First-principles data

Task: estimate the r2SCAN result for the metal with the most spin at interstitial H (charge 0; with a neutral H atom or a hole on O) in amorphous phase of InGaZnO4 (3 K/ps quench) (remark: a learned potential made the glass; the isotropic part lacks core polarization; such forms are almost never the stable ones; some sites ionize in HSE06).
Answer: isotropic ⁶⁷Zn hyperfine coupling (mean over 12 sites where that is Zn) -48.0 MHz, isotropic ⁶⁷Zn hyperfine coupling (lowest of 12 sites where that is Zn) -66.0 MHz, isotropic ⁶⁷Zn hyperfine coupling (highest of 12 sites where that is Zn) -13.0 MHz and scatter (1σ) of the isotropic ⁶⁷Zn hyperfine coupling (over 12 sites where that is Zn) 16 MHz

Q: What does LAK on r2SCAN geometries give for a Zn atom (neighbours O at 1.95, 1.98, 2.04 and 2.05 Å; nearest metal Zn at 2.91 Å; 2.74 Å from the defect) at interstitial H (charge 0; as H on metal; nearest metals Zn at 1.8 Å, Zn at 2.4 Å, Zn at 2.4 Å, Zn at 2.7 Å and Zn at 3.1 Å) in amorphous oxide with a metal composition of In:Ga:Zn = 1:1:2 (remark: a learned potential made the glass; the isotropic part lacks core polarization; this form is never the stable one in HSE06)?
A: The ⁶⁷Zn isotropic hf coupling is -9.2 MHz, the zinc-67 principal hyperfine parameter A of smallest magnitude is -8.9 MHz, the intermediate-magnitude principal value of the ⁶⁷Zn hyperfine tensor is -9.2 MHz and the ⁶⁷Zn HFC tensor principal value of greatest magnitude is -9.5 MHz.

Q: What does HSE06 on r2SCAN geometries give for a Zn atom (neighbours O at 1.93, 1.97, 2.03 and 2.08 Å; nearest metal Zn at 2.86 Å; 4.25 Å from the defect) at an O vacancy (charge +1; the missing O was bonded to 2 Ga and 1 Zn; nearest metals Ga at 1.6 Å, Ga at 1.9 Å, Zn at 2.2 Å, Zn at 3.0 Å and Zn at 3.4 Å) in a-GaZnO (Ga:Zn = 1:5) (remark: not checked against measurements; a learned potential made the glass; the structure isn't a minimum in HSE06; the isotropic part lacks core polarization; this form is never the stable one in HSE06)?
A: The ⁶⁷Zn isotropic hf coupling is 6.6 MHz, the zinc-67 principal hyperfine parameter A of smallest magnitude is 6.1 MHz, the intermediate-magnitude principal value of the ⁶⁷Zn hyperfine tensor is 6.2 MHz and the ⁶⁷Zn HFC tensor principal value of greatest magnitude is 7.5 MHz.

Q: What does HSE06 on r2SCAN geometries give for a Zn atom (neighbours O at 1.98, 1.98, 1.99 and 2.06 Å; nearest metal Zn at 2.86 Å; 1.88 Å from the defect) at an O vacancy (charge +1; the missing O was bonded to 2 Ga and 2 Zn; nearest metals Ga at 1.8 Å, Zn at 1.9 Å, Ga at 2.4 Å, Zn at 2.4 Å and Ga at 3.5 Å) in amorphous oxide with a metal composition of In:Ga:Zn = 1:3:6 (remark: not checked against measurements; a learned potential made the glass; the isotropic part lacks core polarization; this form is never the stable one in HSE06)?
A: The ⁶⁷Zn isotropic hf coupling is 10.8 MHz, the zinc-67 principal hyperfine parameter A of smallest magnitude is 8.2 MHz, the intermediate-magnitude principal value of the ⁶⁷Zn hyperfine tensor is 10.4 MHz and the ⁶⁷Zn HFC tensor principal value of greatest magnitude is 13.9 MHz.